DFT (r2SCAN) gives a Cu$_\text{i}$ center in alpha-TeO$_2$ (space group P4$_1$2$_1$2) a closest copper–oxygen distance, charge state +3 of 1.83 Å, a closest copper–oxygen distance, charge state +2 of 1.88 Å, a closest copper–oxygen distance, charge state +1 of 2.03 Å and a closest copper–oxygen distance, charge state -1 of 2.03 Å.
DFT (r2SCAN) predicts that a Cu$_\text{Sn}$ center in tetragonal rutile SnO$_2$ has a closest copper–oxygen distance, charge state +1 of 1.95 Å and a distance of the Cu atom from the lattice site, charge +1 of 0.00 Å.
hybrid DFT (HSE06) gives interstitial Cu in anatase TiO2 (space group I41/amd) a closest copper–oxygen distance, charge state +3 of 1.80 Å, a closest copper–oxygen distance, charge state +2 of 1.90 Å and a closest copper–oxygen distance, charge state +1 of 2.00 Å.
hybrid DFT (HSE06) predicts that a Cu$_\text{Al}$ center in normal spinel MgAl$_2$O$_4$ has a closest copper–oxygen distance, charge state +1 of 1.86 Å, a distance of the Cu atom from the lattice site, charge +1 of 0.00 Å, a closest copper–oxygen distance, charge state 0 of 1.97 Å, a distance of the Cu atom from the lattice site, charge 0 of 0.00 Å, a closest copper–oxygen distance, charge state -1 of 2.00 Å and a distance of the Cu atom from the lattice site, charge -1 of 0.00 Å.